Simulation summary

Crystal & Symmetry & Case & Functional & Remark & Isotropic hyperfine constant a(²⁹Si) [MHz] & Axial component b of the ²⁹Si hyperfine tensor (A∥ = a + 2b) [MHz] \\
\hline
diamond cubic Si & Fd-3m & In on Si's site, charge 0, spin 1/2, about Cs symmetry, nucleus: Si with 4 Si at 2.35 to 2.36 Å, 3.71 Å from the atom with the most spin, mean of 2 alike & PBEsol on HSE06 geometries & the cell is far too small for this state; the isotropic part lacks core polarization & -4.81 & -3.09 \\